[rev-vdW-DF2//r2SCAN+rVV10] RuCp2 adsorbed on 4H-SiC(0001), with one OH on each top Si atom, coverage 1.02 per nm², intact (remark: not checked against measurements; an idealized termination): adsorption energy (negative if bound) = -0.44 eV
[r²SCAN] Al-doped polar orthorhombic ZrO2 (Pca2₁) with Al on 12.5% of cation sites, compensating vacancies on 3.12% of O sites, and the dopants filling adjacent cation planes normal to b in turn, stress-free, Zr28Al4O62 cell (remark: the polar phase is strongly distorted; linear only in small fields): mean static permittivity (at fixed strain) = 31.6, static permittivity along the long axis a (at fixed strain) = 20.7, static permittivity along b (at fixed strain) = 28.9, static permittivity along the polar axis c (at fixed strain) = 45.1